{"formula": "adsorbate layer of SiF on CoSi2(111) with Si termination", "case": "1.12 nm² cell", "xc": "optB88-vdW//rev-vdW-DF2", "remark": "not checked against measurements; at best metastable in rev-vdW-DF2; lies above a mixture of thinner and denser layers in rev-vdW-DF2", "mean formation energy per adsorbate (12.6 per nm², against HF(g), SiH4(g) and H2(g)) [eV]": -1.16}
{"formula": "Mo(110) (clean surface)", "case": "surface Mo atom (bonded to 10 Mo, and to Cl of the adsorbate; level with the adsorbate-free surface's top heavy atom; one of 8 alike) beside reacted MoOCl4 (split into ClMoO (on Mo) and 3 × Cl (on Mo)), coverage 0.89 per nm²", "xc": "PBEsol ΔSCF on r²SCAN+rVV10 geometries", "remark": "its lab check passed, but had no case like this; other products may be lower", "core-level Mo 3d5/2 binding energy (from the Fermi level, calibrated to one measured line) [eV]": 227.72, "core-level Mo 3d5/2 binding-energy shift (relative to the substrate's own line) [eV]": -0.17}
{"formula": "Si(111) with one H bonded to every outermost Si atom", "case": "etch step (*Si)2SiCl2 + HCl(g) → (*Si)SiCl3 + *SiH (HCl breaking the Si-Si back bond; once the site has reacted with 1 HCl), 1.15 nm² cell", "xc": "ωB97M-V//r²SCAN+rVV10 with a CCSD(T) cluster correction", "remark": "r2SCAN+rVV10 missed its lab check on barriers", "activation barrier (from the adsorbed state) [eV]": 2.06, "transition-state energy (relative to the separated reactants) [eV]": 1.87, "reverse barrier [eV]": 2.30}
{"formula": "RuO4 on Al-terminated RuAl(100)", "xc": "RPBE//rev-vdW-DF2", "remark": "the same calculation in rev-vdW-DF2 missed its lab check; the surface itself rearranges", "adsorption energy (negative if bound) [eV]": -6.24, "formation energy (against Ru(s), H2O(g) and H2(g)) [eV]": -0.26}
{"formula": "amorphous InGaZnO4 of low density (4.75 g/cm³)", "case": "Ga atom (neighbours O at 1.81, 1.81 and 1.85 Å; H at 1.65 Å; nearest metal In at 2.95 Å; 1.65 Å from the defect) at an O vacancy holding one H (charge -1; as H on metal; the missing O was bonded to 2 In and 1 Ga; nearest metals Ga at 1.9 Å, In at 2.0 Å, In at 3.1 Å, Zn at 3.1 Å and In at 3.8 Å)", "xc": "r2SCAN", "remark": "not checked against measurements; a learned potential made the glass; it may ionize in a larger cell; metals trap two of the electrons, and in HSE06 such forms are almost never as stable as charge +1; without the cell's charged background, about 0.2 eV higher per unit of positive charge; with the core hole its sign may differ", "initial-state Ga 1s binding-energy shift (relative to its element's mean in the defect-free film) [eV]": 0.41, "initial-state Ga 1s binding-energy shift (relative to the same atom without the defect) [eV]": 0.65}
{"formula": "Pca21-phase HfO2 doped with 6.25% Gd and 3.12% Si (cation-site basis) and containing 1.56% compensating O vacancies (O-site basis)", "case": "stress-free, one quasi-random Hf29Gd2SiO63 cell, uniform polarization reversal with the polar and spacer layers swapping roles", "xc": "r²SCAN+rVV10", "remark": "includes an atom's hop to another site", "mean travel of the anions relative to the cations [Å]": 0.484, "effective charge of an anion over its travel [e]": -1.94}
{"formula": "perovskite SrTiO3 with 1 Ti replaced by Hf in a supercell of 4 formula units", "case": "(111) film at +2% biaxial strain, space group P1", "xc": "DD-PBE0 on r²SCAN+rVV10 geometries", "remark": "not checked against measurements; for one orientation of the dopants", "calculated band gap [eV]": 4.1}
{"formula": "amorphous In-Ga-Zn oxide (In:Ga:Zn = 1:2:1)", "case": "O atom (bonded to 2 Ga and 1 Zn at 1.82 to 2.05 Å), defect-free, quenched sample 3", "xc": "LAK on r²SCAN geometries", "remark": "such values missed their lab check; a learned potential made the glass", "quadrupole coupling C_Q of ¹⁷O [MHz]": 4.56}
{"formula": "am-HfO2 with a surface OH concentration of 6.7 per nm²", "case": "C atom (bonded to 3 H and N; one of 8 alike) of intact adsorbed Hf(NMe2)4, coverage 0.84 per nm²", "xc": "HSE06 ΔSCF on r²SCAN+rVV10 geometries", "remark": "not checked against measurements; one small patch, and a learned potential made the glass; at best metastable, as a reacted form is lower; a bond of the surface opens", "core-level C 1s binding-energy shift (relative to C bonded to 3 H and N in gaseous Hf(NMe2)4) [eV]": -0.65}
{"formula": "amorphous hydrogenated carbon (a-C:H) containing 36 at.% hydrogen (C96H54 model)", "case": "one N2 molecule, at one cell's bottleneck, in a ring of 17 C atoms, centred 1.58 Å from the nearest atom of the undisturbed glass, closest contact N to H 2.01 Å", "xc": "r²SCAN+rVV10", "remark": "the glass is a bond-switching model; for the intact gas, which may also react with the glass", "length of the hop over the barrier [Å]": 5.0, "largest net move of an atom of the glass in the hop over the barrier [Å]": 0.5, "barrier of that single hop from its shallower side (at coarser settings) [eV]": 0.96, "barrier of that single hop from its deeper side (at coarser settings) [eV]": 1.44}
{"formula": "gas-phase reaction Mg(iPr-amd)2 + HF → MgF(iPr-amd) + HiPr-amd", "case": "iPr-amd: N,N'-diisopropylacetamidinato", "xc": "PBE0-D3(BJ)", "remark": "not checked against measurements", "reaction enthalpy at 298 K [kJ/mol]": -5.2, "reaction entropy at 298 K and 1 bar [J/(mol K)]": 63}
{"formula": "single Ir adatom on the Ir_0.75Mn_0.25 surface alloy on Ir(111) (alloyed in the top layer only)", "xc": "r²SCAN+rVV10", "remark": "this method missed its lab check on metal adatoms; the added element's arrangement is assumed", "adsorption energy from the free atom (negative if bound) [eV]": -5.924}
{"formula": "gaseous HfBr2", "case": "name: hafnium dibromide", "xc": "binary-encounter-Bethe (BEB) theory on Hartree-Fock orbitals with an ωB97M-V threshold", "remark": "not checked against measurements; Hartree-Fock's electronic state may differ from DFT's; spin-contaminated", "total electron-impact ionization cross section at 70 eV [Å²]": 12.7, "total electron-impact ionization cross section at 100 eV [Å²]": 11.8, "total electron-impact ionization cross section at 200 eV [Å²]": 8.82, "total electron-impact ionization cross section at 500 eV [Å²]": 4.95, "total electron-impact ionization cross section at 1000 eV [Å²]": 2.95}
{"formula": "intermediate in the aqueous cleavage of the Si-C bond of Si(OSiH3)2(OH)-CH3 (a cluster model of a low-k organosilicate) by OH⁻", "case": "3 further explicit waters, etchant at 1 mol/L, associative path; at this point: adduct", "xc": "ωB97M-V/SMD//B3LYP-D4", "Si-C Wiberg bond order (bond to the leaving group)": 0.76, "intrinsic atomic orbital charge on the central Si [e]": 1.75, "intrinsic atomic orbital charge on the leaving C [e]": -0.92}
{"formula": "h-BN-like AlN with 8.33% Lu substitution on the cation sublattice, layers constrained to be planar", "case": "clamped to the wurtzite phase's (0001) plane at +1% biaxial strain, one quasi-random Al44Lu4N48 cell", "xc": "r²SCAN+rVV10", "remark": "not checked against measurements", "energy relative to the wurtzite film [meV per formula unit]": 328.3}
{"formula": "rock-salt tin monophosphide", "sg": "Fm-3m, #225", "case": "r2SCAN structure", "xc": "PBEsol", "ballistic conductance per area (across the (001) plane) [×10¹⁵ S/m²]": 0.743, "ballistic conductance per area (across the (110) plane) [×10¹⁵ S/m²]": 0.847, "ballistic conductance per area (across the (111) plane) [×10¹⁵ S/m²]": 0.891}